Calculations on Y6CoPt2 in P21/c, no. 14 with r²SCAN yield a field gradient Vzz (Pt) of -19.5 ×10²¹ V/m² and a field gradient's asymmetry (Pt) of 0.84.
With r²SCAN, we obtain for LaPdAuSn in P-3m1, no. 164 a field gradient Vzz (Au) of 4.79 ×10²¹ V/m², a field gradient's asymmetry (Au) of 0.00, a quadrupole coupling size (Au) of 63.4 MHz and a highest NQR line (Au) of 31.7 MHz.
With r²SCAN, we obtain for a-As11Sb17Se61S11 (at.%) a static dielectric constant of 12.862.
Calculations on CuRhF6 in R-3, no. 148 (at T = 600 K) with r²SCAN yield a frequency below which heat is carried in 100 nm grains (50%) of 83 cm-1 and a frequency below which heat is carried in 100 nm grains (90%) of 191 cm-1.
With r²SCAN+rVV10, we obtain for CsHg2InCl8 in P-1, no. 2 a field gradient Vzz (Hg) of -45.2 ×10²¹ V/m² and a field gradient's asymmetry (Hg) of 0.28.
With r²SCAN with spin–orbit coupling, we obtain for MnFe14Ga in Cmmm, no. 65 an orbital moments (spins along b, Mn) of 0.000 μB and an orbital moments (spins along c, Mn) of 0.003 μB.
With r²SCAN+rVV10, we obtain for the 197Au Mössbauer resonance in Mg2AuAlSe4 in I-42m, no. 121 a quadrupole splitting (Au) of 0.83 mm/s, a field gradient Vzz (Au) of 7.85 ×10²¹ V/m² and a field gradient's asymmetry (Au) of 0.00.
With r²SCAN with spin–orbit coupling, we obtain for Cs2LiMoBr6 in Fm-3m, no. 225 a magnetic anisotropy constant of -0.0025 MJ/m³ and a magnetic anisotropy energy of -0.0048 meV per magnetic atom.
Calculations on Mn2RuIr6 in P-1, no. 2 with r²SCAN yield a field gradient's asymmetry (Ru) of 0.36.
With r²SCAN with HSE06 band edges, we obtain for substitutional Al on the Zn site in Zn3Mo2O9 in P21/m, no. 11 (at (0, 0, 0) on Wyckoff site 2a, growth optimized to form this defect) (remark: further charges may be stable) a formation energy with Fermi level in mid gap of 0.15 eV.
Calculations on a W interstitial in ceria (CeO2) in Fm-3m, no. 225 with r²SCAN with HSE06 band edges (remark: further charges may be stable) yield a zero phonon line (electron capture at charge +6) of 1.83 eV.
With r²SCAN, we obtain for Mg3PtBi in P21/m, no. 11 a field gradient Vzz (Pt) of 23.8 ×10²¹ V/m² and a field gradient's asymmetry (Pt) of 0.35.
Calculations on a W interstitial in scheelite-type calcium tungstate with r²SCAN with HSE06 band edges (remark: further charges may be stable) yield a classical barrier to nonradiative capture (electron capture at charge +3) of 1.36 eV.
With r²SCAN, we obtain for Cs2Pa3OsO12 in R-3m a quadrupole coupling size (Os) of 509 MHz and a highest NQR line (Os) of 290 MHz.
With r²SCAN, we obtain for Sc3PdAuIn3 in P-6, no. 174 a field gradient Vzz (Au) of 13.1 ×10²¹ V/m², a field gradient's asymmetry (Au) of 0.00, a quadrupole coupling size (Au) of 173 MHz and a highest NQR line (Au) of 86.6 MHz.
Calculations on LiPdAu2O4 in C2/m, no. 12 with r²SCAN yield a field gradient Vzz (Au) of -25.3 ×10²¹ V/m² and a field gradient's asymmetry (Au) of 0.20.
Calculations on substitutional Al on the Ge site in Ag2MgGeO4 in I-4, no. 82 (μi fixed by the host's decomposition phases) with r²SCAN with HSE06 band edges yield a formation energy with Fermi level at valence band top (charge 0) of 1.48 eV and a formation energy with Fermi level at valence band top (charge -1) of 2.67 eV.
With r²SCAN, we obtain for Hf5Zr2N2 in C2/m, no. 12 a lowest plasmon of 17.23 eV.
Calculations on Ti8Nb2Ir in C2/m with r²SCAN yield a field gradient Vzz (Ir) of 4.34 ×10²¹ V/m² and a field gradient's asymmetry (Ir) of 0.64.
Calculations on Nb on Zr's site in Ca3ZrSi2O9 in P21/c (in the growth that favours it most) with r²SCAN with HSE06 band edges yield a formation energy with Fermi level at valence band top (charge +1) of -3.72 eV, a formation energy with Fermi level at valence band top (charge 0) of 0.41 eV, a formation energy with Fermi level at valence band top (charge -1) of 5.70 eV and a formation energy with Fermi level at valence band top (charge -2) of 11.87 eV.
Calculations on FeCo2Zn in P4/mmm with r²SCAN with spin–orbit coupling yield an orbital moments (spins along c, Fe) of 0.048 μB and an orbital moments (spins along a, Fe) of 0.046 μB.
With HSE06, we obtain for a N vacancy defect in a-Hf18.18N18.18O45.45Si18.18 (remark: this method failed its lab check in oxides; a learned potential made the glass) a standard deviation over sites of the transition level above valence band (+2/+1) of 0.50 eV.
With r²SCAN+rVV10 shifted to the HSE06 gap, we obtain for AgNpBr4 in P2/m, no. 10 a refractive index at 589 nm (at 28° from a) of 1.98, a refractive index at 589 nm (at 24° from c) of 2.04 and a refractive index at 589 nm (along b) of 2.17.
Calculations on WS2 monolayer with an a-Ti0.8B0.2O1.63N0.18 overlayer with r²SCAN with hybrid band edges (remark: a learned potential made the glass; this method failed its lab check) yield an electron barrier of 0.224 eV.
With r²SCAN with spin–orbit coupling, we obtain for TiCo2Sn2 in Pmmn a magnetic anisotropy constant of 0.0006 MJ/m³ and a magnetic anisotropy energy of 0.0003 meV per magnetic atom.
Calculations on substitutional O on the As site in MgIn2SnAs4 in I-42m, no. 121 with HSE06 yield a transition level above valence band (+1/-1) of 0.78 eV and a transition level below conduction band (+1/-1) of 0.14 eV.
With HSE06, we obtain for PuNF in R-3m, no. 166 a computed least direct gap of 1.67 eV.
With r²SCAN with HSE06 band edges, we obtain for substitutional Cr on the Nb site in Bi7Nb3O18 in P1, no. 1 (at (0.83, 0.64, 0.79) on Wyckoff site 1a, growth optimized to form this defect) a formation energy with Fermi level at valence band top (charge +1) of 0.03 eV, a formation energy with Fermi level at valence band top (charge 0) of 1.11 eV, a formation energy with Fermi level at valence band top (charge -1) of 2.51 eV and a formation energy with Fermi level at valence band top (charge -2) of 4.12 eV.
With r²SCAN, we obtain for Ca12AgZn6 in Im-3, no. 204 a spin polarisation at Fermi level of 12 %.
With r²SCAN, we obtain for MoRh6Ir2 in C2/m, no. 12 a quadrupole coupling size (Ir) of 47.0 MHz and a highest NQR line (Ir) of 24.2 MHz.
With HSE06 with spin–orbit coupling, we obtain for holes in the valence band of PbO2 (lead dioxide) in C2/m, no. 12 a highest power factor over relaxation time (300 K) of 20 ×10¹⁰ W/(m K² s), a highest power factor over relaxation time (600 K) of 34 ×10¹⁰ W/(m K² s) and a highest power factor over relaxation time (900 K) of 35 ×10¹⁰ W/(m K² s).
With r²SCAN, we obtain for Ni9IrGe2 in P4/mmm, no. 123 a field gradient Vzz (Ir) of -5.06 ×10²¹ V/m², a field gradient's asymmetry (Ir) of 0.00, a quadrupole coupling size (Ir) of 99.9 MHz and a highest NQR line (Ir) of 49.9 MHz.